DFT results

Crystal	Space group	System	Functional	Result
Mo4SeTe7	Pm	under biaxial strain of -1.6% in the (001) plane	rev-vdW-DF2	maximum distance from Se to its first-shell neighbors 2.555 angstrom; out-of-plane strain normal to (001) 0.848 %
SnGe3Se3Te	Pm	under biaxial strain of -3% in the (001) plane	rev-vdW-DF2	maximum distance from Se to its first-shell neighbors 2.932 angstrom; out-of-plane strain normal to (001) 2.077 %
Mo2Se3Te	Imm2	under biaxial strain of -0.75% in the (010) plane	PBE+D3(BJ)	maximum distance from Se to its first-shell neighbors 2.536 angstrom; out-of-plane strain normal to (010) 0.342 %
Mo2Re2S5Se3	Cm	under biaxial strain of +2.4% in the (100) plane	PBE+D3(BJ)	maximum distance from Se to its first-shell neighbors 2.551 angstrom; out-of-plane strain normal to (100) -1.455 %
Al2SeS	Pmn21	+0.8% [100] uniaxial strain	PBE	maximum distance from Se to its first-shell neighbors 2.465 angstrom; ⟨ε⊥⟩ -0.167 %
W3ZrSe8	Pmm2	-0.5% uniaxial strain along [001]	PBE+D3(BJ)	maximum distance from Se to its first-shell neighbors 2.674 angstrom; ⟨ε⊥⟩ 0.090 %
SnGeS3Se	P1	-	r²SCAN	maximum distance from Se to its first-shell neighbors 2.538 angstrom
Mo4S5Se3	Pm	-0.8% biaxial strain in the (001) plane	PBE+D3(BJ)	maximum distance from Se to its first-shell neighbors 2.527 angstrom; out-of-plane strain normal to (001) 0.308 %
HfZr2TaSe8	P2/m	-2.4% [001] uniaxial strain	PBE+D3(BJ)	maximum distance from Se to its first-shell neighbors 2.675 angstrom; ⟨ε⊥⟩ 0.221 %
CuGaSSe	Cc	under biaxial strain of +2.4% in the (100) plane	PBE	maximum distance from Se to its first-shell neighbors 2.507 angstrom; out-of-plane strain normal to (100) -1.480 %
Cu3VSe2S2	Cmm2	under biaxial strain of +1.2% in the (010) plane	r²SCAN	maximum distance from Se to its first-shell neighbors 2.419 angstrom; out-of-plane strain normal to (010) -0.841 %
Sr3CaSe4	Cmmm	under biaxial strain of -2.4% in the (001) plane	PBE	maximum distance from Se to its first-shell neighbors 3.148 angstrom; out-of-plane strain normal to (001) 1.635 %
CdZnSSe	Pmm2	-0.8% [001] uniaxial strain	PBE	maximum distance from Se to its first-shell neighbors 2.650 angstrom; ⟨ε⊥⟩ 0.325 %
Zn5SSe3Te	Imm2	under biaxial strain of +0.8% in the (001) plane	PBE	maximum distance from Se to its first-shell neighbors 2.498 angstrom; out-of-plane strain normal to (001) -0.913 %
W2Mo2S7Se	Pm	under biaxial strain of -0.5% in the (001) plane	PBE+D3(BJ)	maximum distance from Se to its first-shell neighbors 2.522 angstrom; out-of-plane strain normal to (001) 0.268 %
Pb4SSe2Te	Cm	under biaxial strain of -1.5% in the (100) plane	PBEsol	maximum distance from Se to its first-shell neighbors 3.085 angstrom; out-of-plane strain normal to (100) 1.663 %
W3MoSe3Te5	Pm	+0.8% [010] uniaxial strain	r2SCAN+D3(BJ)	maximum distance from Se to its first-shell neighbors 2.697 angstrom
Pb6Sn2Se3Te5	Amm2	-	PBEsol	maximum distance from Se to its first-shell neighbors 3.143 angstrom
NbW2MoSe8	Pmm2	-	rev-vdW-DF2	maximum distance from Se to its first-shell neighbors 2.599 angstrom
Cd2SSe	Cm	-1% biaxial strain in the (100) plane	PBE	maximum distance from Se to its first-shell neighbors 2.666 angstrom; out-of-plane strain normal to (100) 1.140 %
InGaTeSe	P2/m	P = 3 GPa	r²SCAN	maximum distance from Se to its first-shell neighbors 2.978 angstrom; volume change -5.846 %
SnGe3Se2S2	Pm	under biaxial strain of -1.5% in the (001) plane	rev-vdW-DF2	maximum distance from Se to its first-shell neighbors 3.164 angstrom; out-of-plane strain normal to (001) 0.644 %
Mg6SnZnSe8	C2/m	under biaxial strain of -1% in the (001) plane	PBE	maximum distance from Se to its first-shell neighbors 2.906 angstrom; out-of-plane strain normal to (001) 0.683 %
CdZn5S3Se3	Cm	under biaxial strain of +3% in the (100) plane	LDA	maximum distance from Se to its first-shell neighbors 2.580 angstrom; out-of-plane strain normal to (100) -2.002 %